tetragonal rubidium nickel fluoride Rb$_2$NiF$_5$ (space group P4/mmm), substitutional cesium on the rubidium site, sublattice concentration 1/8 by DFT (r2SCAN) -> substitutional energy 0.06 eV
scheelite-type YVO4 (space group I41/a), Bi substituting for Y, 1 in 4 by hybrid DFT (HSE06) -> substitutional energy 7.09 eV
orthorhombic Cs$_4$Au$_2$AsBi (space group Amm2), substitutional antimony on the bismuth site, sublattice concentration 1/4 by SOGGA (remark: doubtful: it includes the strain energy of another functional's geometry) -> substitutional energy -0.31 eV
tetragonal ordered Cd$_{0.5}$Zn$_{0.5}$Te (space group P-4m2), substitutional mercury on the zinc site, sublattice concentration 1/8 by SG4 -> substitutional energy 0.47 eV
InAl2 (space group P-3m1), Ge substituting for Al, 1 in 18 by AM05 (remark: doubtful: it includes the strain energy of another functional's geometry) -> substitutional energy 0.11 eV
SrZn3Ga (space group I4mm), Sn substituting for Ga, 1 in 5 by DFT (r2SCAN) -> substitutional energy -0.13 eV
tetragonal ordered Ba$_{0.5}$Ca$_{0.5}$Te$_2$ (space group P4/nbm), substitutional sodium on the calcium site, sublattice concentration 1/8 by r²SCAN+rVV10 -> substitutional energy 1.93 eV
Bi$_2$SSeI$_2$, substitutional bromine on the iodine site (site 2 of 2) in a sheet, sublattice concentration 1/12 by BLYP (remark: doubtful: it includes the strain energy of another functional's geometry) -> substitutional energy -0.36 eV
rhombohedral yttrium rhodium hydride YRhH$_6$ (space group R-3m), substitutional hafnium on the yttrium site, sublattice concentration 1/8 by DFT (r2SCAN) -> substitutional energy 3.14 eV
α′-Ga$_2$S$_3$ (space group Cc), substitutional rhenium on the gallium site (site 2 of 2), sublattice concentration 1/12 by hybrid DFT (HSE06) -> substitutional energy 3.37 eV
tetragonal ordered Ge$_{0.375}$Si$_{0.625}$ (space group I-42m), substitutional tin on the germanium site (site 1 of 2), sublattice concentration 1/24 by PET-MAD-S 1.6 (machine-learned potential) -> substitutional energy 0.53 eV
Zn3V2O8 (space group Cmce), Ir substituting for V, 1 in 4 by hybrid DFT (HSE06) -> substitutional energy 8.95 eV
tetragonal copper zinc tin selenide Cu$_2$ZnSnSe$_4$ (space group I-42m), substitutional tungsten on the tin site, sublattice concentration 1/4 by PET-OMat-S (machine-learned potential) -> substitutional energy 2.01 eV
SnGe5C2 (space group Cm), Si substituting for C (next to 2 Ge and 2 Sn), 1 in 8 by PET-MAD-S 1.6 (machine-learned potential) -> substitutional energy -0.68 eV
pyrite-type PdN$_2$ (space group Pa-3), substitutional yttrium on the palladium site, sublattice concentration 1/8 by hybrid DFT (HSE06) (remark: doubtful: it includes the strain energy of another functional's geometry) -> substitutional energy -3.18 eV
triclinic cesium barium cadmium telluride Cs$_2$BaCd$_2$Te$_4$ (space group P-1), substitutional selenium on the tellurium site (3-fold site), sublattice concentration 1/12 by DFT (PBEsol) -> substitutional energy -0.27 eV